DFT-PBEsol gives rhombohedral Ta2Nb5Co6 (10-11) (R-3m, #166) (4.2 Å film) a work function of 4.2 eV.
DFT-PBEsol predicts that rhombohedral Ta5Mo2 (0001) (R-3m, #166) (6.5 Å film) has a work function of 3.7 eV.
DFT-HSE06 gives tetragonal Ta2AuAl (110) (P4mm, #99) (6.0 Å film) a work function of 4.6 eV.
DFT-HSE06 gives hexagonal ScZrCu4Ga2 (11-20) (P-6m2, #187) (10.4 Å film) a work function of 4.4 eV.
DFT-PBEsol predicts that tetragonal Y3ScAg2 (110) (P4/mmm, #123) (10.0 Å film) has a work function of 3.2 eV.
PBEsol+SOC predicts that the (110) face of tetrataenite (FeNi) (3.5 Å film) has a work function of 4.7 eV.
DFT-r2SCAN gives a (10-10)-cut slab of Zr2NiZn3 (about 9 Å thick (on the ordered crystal's own axes), with Ag for the outermost Zn) (remark: doubtful) a work function of 3.7 eV.
r²SCAN+D3(BJ)-ATM gives the (100) surface of LaPdGe2Si (I4mm) (11.1 Å film) a work function of 3.9 eV.